gas-phase DEA channel CF₃OCHF₂ + e⁻ → CHF₂O⁻ + CF₃, parent molecule: difluoromethyl trifluoromethyl ether
functional: CCSD(T)//ωB97X-D3(BJ)
remark: not checked against measurements
0 K thermochemical threshold energy: 0.78 eV

gas-phase ion-pair formation e⁻ + CoCp(CO) → Co(CO)⁺ + Cp⁻ + e⁻
functional: B2GP-PLYP-D3(BJ)//ωB97X-D3(BJ)
remark: not checked against measurements
0 K thermochemical threshold energy: 8.89 eV

gas-phase dissociative electron attachment e⁻ + C2F5CH=CH2 → CH2CHCF2 + CF3⁻, parent molecule: 3,3,4,4,4-pentafluoro-1-butene
functional: PBE0-D3(BJ)//ωB97X-D3(BJ)
remark: not checked against measurements
0 K thermochemical threshold energy: 1.74 eV

the gas-phase dissociative electron attachment e⁻ + CHF2CF2CH2F → CHF2CF2CHF⁻ (as loosely held pieces) + H, parent molecule: 1,1,2,2,3-pentafluoropropane
functional: B2GP-PLYP-D3(BJ)//ωB97X-D3(BJ)
remark: not checked against measurements
0 K thermochemical threshold energy: 1.63 eV

gas-phase dissociative electron attachment e⁻ + Ge(iPr)Cl3 → Ge(iPr)Cl2 + Cl⁻
functional: B2GP-PLYP-D3(BJ)//ωB97X-D3(BJ)
remark: not checked against measurements
0 K thermochemical threshold energy: 0.49 eV

the gas-phase dissociative ionization e⁻ + ZrMe → Zr⁺ + CH3 + 2 e⁻
functional: B2GP-PLYP-D3(BJ)//ωB97X-D3(BJ)
remark: not checked against measurements; a ground state's spin is unsure; spin-contaminated; an atom's spin-orbit lowering may be too small
0 K thermochemical threshold energy: 9.02 eV

OsO₂⁻ formation by electron attachment to gas-phase OsO₂Cl with loss of a neutral chlorine atom
functional: B2GP-PLYP-D3(BJ)//ωB97X-D3(BJ)
remark: not checked against measurements
0 K thermochemical threshold energy: 1.37 eV

Cl⁻ + SiCl·THF channel in gas-phase DEA to the adduct SiCl₂·THF, thf: tetrahydrofuran
functional: B2GP-PLYP-D3(BJ)//ωB97X-D3(BJ)
remark: not checked against measurements
0 K thermochemical threshold energy: 0.89 eV

gas-phase reaction e + CBr₂I₂ → CBrI₂ + Br⁺ + 2e
functional: r²SCAN-D4//ωB97X-D3(BJ)
0 K thermochemical threshold energy: 13.84 eV

gas-phase electron–CHClBr₂ collision process yielding the CClBr₂⁺ fragment ion, a neutral H atom and 2 free electrons
functional: ωB97M-V//ωB97X-D3(BJ)
0 K thermochemical threshold energy: 11.81 eV

gas-phase ion-pair formation e⁻ + 2-C5F8 → CF3CFCCCF3⁺ + F⁻ + e⁻, parent molecule: octafluoro-2-pentyne
functional: B2GP-PLYP-D3(BJ)//ωB97X-D3(BJ)
remark: not checked against measurements
0 K thermochemical threshold energy: 10.29 eV

gas-phase dissociative ionization e⁻ + In(MeCp)Me → InMe⁺ + MeCp + 2 e⁻
functional: r²SCAN-D4//ωB97X-D3(BJ)
remark: not checked against measurements
0 K thermochemical threshold energy: 8.44 eV

the gas-phase dissociative electron attachment e⁻ + Si(NSi2H6) → Si + NSi2H6⁻
functional: r²SCAN-D4//ωB97X-D3(BJ)
remark: not checked against measurements
0 K thermochemical threshold energy: 1.49 eV

gas-phase ion-pair dissociation e⁻ + SiFClI₂ → SiFClI⁺ + I⁻ + e⁻
functional: CCSD(T)//ωB97X-D3(BJ)
remark: not checked against measurements
0 K thermochemical threshold energy: 7.89 eV

SnF₃⁺ + OH + 2e⁻ channel in electron ionization of gas-phase SnF₃(OH)
functional: CCSD(T)//ωB97X-D3(BJ)
remark: not checked against measurements
0 K thermochemical threshold energy: 13.87 eV

electron-impact dissociative attachment of WCl₄Br gas forming WCl₃Br and Cl⁻
functional: r²SCAN-D4//ωB97X-D3(BJ)
remark: not checked against measurements
0 K thermochemical threshold energy: -0.67 eV

the gas-phase dissociative electron attachment e⁻ + Hf(MeCp)2Me → Hf(MeCp)2 + CH3⁻
functional: PBE0-D3(BJ)//ωB97X-D3(BJ)
remark: not checked against measurements; a ground state's spin is unsure
0 K thermochemical threshold energy: 3.24 eV

the gas-phase dissociative ionization e⁻ + SnFBr → SnBr + F⁺ + 2 e⁻
functional: B2GP-PLYP-D3(BJ)//ωB97X-D3(BJ)
remark: not checked against measurements
0 K thermochemical threshold energy: 22.38 eV

gas-phase dissociative ionization e⁻ + ZnMe(OH) → ZnMe⁺ + OH + 2 e⁻
functional: CCSD(T)//ωB97X-D3(BJ)
remark: not checked against measurements
0 K thermochemical threshold energy: 11.74 eV

gas-phase reaction e + GeBr₃ → GeBr₂ + Br⁺ + 2e
functional: ωB97M-V//ωB97X-D3(BJ)
remark: not checked against measurements
0 K thermochemical threshold energy: 13.09 eV

gas-phase electron–GaHBr collision process yielding the GaBr⁺ fragment ion, a neutral H atom and 2 free electrons
functional: CCSD(T)//ωB97X-D3(BJ)
remark: not checked against measurements
0 K thermochemical threshold energy: 10.59 eV

gas-phase DEA process e⁻ + Sb(CF₃) → Sb + CF₃⁻
functional: PBE0-D3(BJ)//ωB97X-D3(BJ)
remark: not checked against measurements
0 K thermochemical threshold energy: 0.50 eV

gas-phase dissociative electron attachment e⁻ + SnH2(NMe2) → SnH(NMe2)⁻ + H
functional: PBE0-D3(BJ)//ωB97X-D3(BJ)
remark: not checked against measurements
0 K thermochemical threshold energy: 0.84 eV

gas-phase dissociative electron attachment e⁻ + CH2SiMe3 → CH3Si(CH)(CH3)2⁻ + H, parent molecule: trimethylsilylmethyl radical
functional: ωB97M-V//ωB97X-D3(BJ)
remark: not checked against measurements
0 K thermochemical threshold energy: 3.47 eV